N dangling bond (backed by two Si) with added H near the interface of SiO2 on Si3N4, 2.9 Å from interface 2 on the amorphous Si3N4 side by HSE06 (remark: one site in one model; a lower structure may be missing; not checked against measurements) -> ΔE_pass relative to H2 molecules, E_F at mid-gap of a-Si3N4 (negative = exothermic) -1.72 eV
W_Ga+H near the a-SiO2/a-InGaZnO4 interface (model 2), 6.8 Å from interface 1 on the amorphous InGaZnO4 side by HISS (remark: one site in one model; includes a wider rearrangement of the stack; an unsure charge correction; not checked against measurements) -> ΔE_pass relative to H2 molecules, E_F at mid-gap of a-InGaZnO4 (negative = exothermic) -2.47 eV
an O vacancy with added H near the interface of amorphous HfO2 on amorphous In3GaZn2O8, 5.1 Å into the amorphous HfO2 from interface 1 by r²SCAN (remark: one site in one model; the defect moves or rebonds away from this site; a lower structure may be missing; the passivant doesn't stay bonded at the defect; not checked against measurements) -> ΔE_pass relative to H2 molecules, E_F at mid-gap of a-In3GaZn2O8 (negative = exothermic) -0.99 eV
Si_In + H near the a-Al2O3/bixbyite-In2O3(001) interface, 3.7 Å deep in bixbyite-phase In2O3, relative to interface 1 by HISS (remark: one site in one model; not checked against measurements) -> defect passivation energy for atom exchange with H2 molecules at a mid-gap Fermi level in bixbyite-type In2O3 (negative when exothermic) -1.91 eV
defect complex of an oxygen vacancy and an added hydrogen atom near the a-Al2O3/a-In3GaZn2O8 heterointerface, 2.6 Å from interface 1 on the amorphous In3GaZn2O8 side by r²SCAN (remark: one site in one model; the defect moves or rebonds away from this site; a lower structure may be missing; the passivant doesn't stay bonded at the defect; includes a wider rearrangement of the stack; its depth differs with its charge; not checked against measurements) -> ΔE_pass relative to H2 molecules, E_F at mid-gap of a-In3GaZn2O8 (negative = exothermic) -1.91 eV
W on Ga's site with added H near the interface of amorphous Al2O3 on amorphous InGaZnO4, 6.7 Å into the amorphous InGaZnO4 from interface 1 by HSE06 (remark: one site in one model; includes a wider rearrangement of the stack; not checked against measurements) -> ΔE_pass relative to H2 molecules, E_F at mid-gap of a-InGaZnO4 (negative = exothermic) -1.70 eV
an O vacancy with added H near the interface of amorphous Al2O3 on amorphous InGaZn4O7, 1.0 Å into the amorphous InGaZn4O7 from interface 1 by HSE06 (remark: one site in one model; a lower structure may be missing; the passivant doesn't stay bonded at the defect; includes a wider rearrangement of the stack; its depth differs with its charge; not checked against measurements) -> ΔE_pass relative to H2 molecules, E_F at mid-gap of a-InGaZn4O7 (negative = exothermic) -1.20 eV
B replacing one Si atom near the interface of the SiO2/Si(001) stack after H addition, 3.7 Å from interface 1 on the Si side by r²SCAN (remark: one site in one model; not checked against measurements) -> passivation reaction energy referenced to molecular H2 (E_F at Si mid-gap, negative = exothermic) 0.45 eV
Ge_3≡Ge• + H near the Al2O3/Ge(001) interface, 0.5 Å above the lower Ge(001)/Al2O3 interface, in the Ge, interface 2 by HISS (remark: one site in one model; a lower structure may be missing; not checked against measurements) -> passivation reaction energy referenced to molecular H2 (E_F at Ge mid-gap, negative = exothermic) -0.73 eV
defect complex of an oxygen vacancy and an added hydrogen atom near the a-Al2O3/a-SiO2 heterointerface, 1.2 Å from interface 1 on the amorphous Al2O3 side by HSE06 (remark: one site in one model; a nearby site is lower; a lower state of another sort isn't counted; includes a wider rearrangement of the stack; a lower structure may be missing; not checked against measurements) -> ΔE_pass relative to H2 molecules, E_F at mid-gap of a-Al2O3 (negative = exothermic) -0.32 eV
defect complex of an oxygen vacancy and an added hydrogen atom near the a-HfO2/a-InGaZn4O7 heterointerface, 1.8 Å from interface 1 on the amorphous HfO2 side by HSE06 (remark: one site in one model; the defect moves or rebonds away from this site; a lower structure may be missing; the passivant doesn't stay bonded at the defect; not checked against measurements) -> ΔE_pass relative to H2 molecules, E_F at mid-gap of a-InGaZn4O7 (negative = exothermic) -1.89 eV
an O vacancy with added H near the interface of amorphous Al2O3 on amorphous InGa3Zn2O8, 1.2 Å into the amorphous Al2O3 from interface 1 by r²SCAN (remark: one site in one model; a nearby site is lower; a lower state of another sort isn't counted; includes a wider rearrangement of the stack; a lower structure may be missing; the passivant doesn't stay bonded at the defect; its depth differs with its charge; not checked against measurements) -> ΔE_pass relative to H2 molecules, E_F at mid-gap of a-InGa3Zn2O8 (negative = exothermic) -1.40 eV
Ga dangling bond (backed by three As) with added H near the interface of HfO2 on GaAs(110), 0.9 Å deep in GaAs, from interface 1 at its top (110) face bordering HfO2 by HSE06 (remark: one site in one model; a lower structure may be missing; not checked against measurements) -> E_pass (vs. H2 molecules, E_F at GaAs midgap, exothermic if negative) -0.42 eV
N dangling bond (backed by three Ga) with added H near the interface of Si3N4 on the polar faces of Al0.25Ga0.75N, Si3N4/Al0.25Ga0.75N interface 2, nitrogen-polar (000-1) orientation of the Al0.25Ga0.75N, 1.0 Å into the Al0.25Ga0.75N by r²SCAN (remark: one site in one model; a lower structure may be missing; not checked against measurements) -> E_pass (vs. H2 molecules, E_F at Al0.25Ga0.75N midgap, exothermic if negative) -1.94 eV
a C dangling bond (backed by three Si, a C adatom over a second-layer C) with added H near the interface of SiO2 on the polar faces of 4H-SiC, 0.4 Å into the amorphous SiO2 from interface 1, the Si face, (0001), of 4H-SiC against SiO2 by r²SCAN (remark: one site in one model; a lower structure may be missing; the same calculation in HSE06 missed its lab check) -> energy change on passivation with the atomic chemical potential set by H2 molecules and the Fermi level at the center of the 4H-SiC bandgap (negative if energy is released) -1.54 eV
an N dangling bond (backed by two Si) with added H near the interface of Si3N4 on Si(001), 0.4 Å into the amorphous Si3N4 from interface 1 by HSE06 (remark: one site in one model; the defect moves or rebonds away from this site; a lower structure may be missing; not checked against measurements) -> passivation reaction energy referenced to molecular H2 (E_F at Si mid-gap, negative = exothermic) -1.05 eV
an O vacancy with added 2 H near the interface of amorphous HfO2 on amorphous InGa3Zn2O8, 0.1 Å into the amorphous HfO2 from interface 2 by HSE06 (remark: one site in one model; the defect moves or rebonds away from this site; a lower structure may be missing; the passivant doesn't stay bonded at the defect; includes a wider rearrangement of the stack; not checked against measurements) -> ΔE_pass relative to H2 molecules, E_F at mid-gap of a-InGa3Zn2O8 (negative = exothermic) -2.60 eV
Ge_In-H complex near the a-HfO2/a-In2O3 interface, 3.1 Å from interface 1 on the amorphous In2O3 side by HSE06 (remark: one site in one model; includes a wider rearrangement of the stack; not checked against measurements) -> ΔE_pass relative to H2 molecules, E_F at mid-gap of a-In2O3 (negative = exothermic) -2.26 eV
Si dangling bond (backed by two Si and one O) with added H near the interface of La-doped HfO2/SiO2 on Si(001), depth 0.5 Å in the Si, upper (001) face against SiO2, interface 1 by HSE06 (remark: one site in one model; a lower structure may be missing; this method missed its lab check) -> passivation reaction energy referenced to molecular H2 (E_F at Si mid-gap, negative = exothermic) -1.37 eV
a Ge dangling bond (backed by two Si and one Ge) with added H near the interface of SiO2 on relaxed Si0.5Ge0.5(001), 0.5 Å into the Si0.5Ge0.5 from interface 2 by r²SCAN (remark: one site in one model; a lower structure may be missing; the same calculation in HSE06 missed its lab check) -> E_pass (vs. H2 molecules, E_F at Si0.5Ge0.5 midgap, exothermic if negative) -0.60 eV
V_O + 2 H near the m-HfO2(001)/a-SiO2 interface, at a depth of 0.5 Å in monoclinic HfO2 from interface 2 by HISS (remark: one site in one model; includes a wider rearrangement of the stack; a nearby site is lower; a lower state of another sort isn't counted; not checked against measurements) -> passivation reaction energy (negative if exothermic) exchanging atoms with H2 molecules (Fermi level at mid-gap of monoclinic HfO2) -1.56 eV
V_O + 2 H near the a-HfO2/a-InGaZnO4 interface, 5.7 Å from interface 1 on the amorphous HfO2 side by HSE06 (remark: one site in one model; a lower structure may be missing; the passivant doesn't stay bonded at the defect; includes a wider rearrangement of the stack; not checked against measurements) -> ΔE_pass relative to H2 molecules, E_F at mid-gap of a-InGaZnO4 (negative = exothermic) -4.18 eV
complex of added H and an O dangling bond (two Al nearest neighbors) in the vicinity of the a-Al2O3/single-layer MoS2 interface, 1.8 Å from interface 1 on the amorphous Al2O3 side by r2SCAN+rVV10 (remark: one site in one model; a lower structure may be missing; not checked against measurements) -> passivation reaction energy (negative if exothermic) exchanging atoms with H2 molecules (Fermi level at mid-gap of monolayer MoS2) -1.83 eV
N DB (two Si backbonds) + H near the Si2N2O/Si(001) interface, 4.6 Å from interface 1 on the amorphous Si2N2O side by HISS (remark: one site in one model; a lower structure may be missing; not checked against measurements) -> passivation reaction energy referenced to molecular H2 (E_F at Si mid-gap, negative = exothermic) -1.67 eV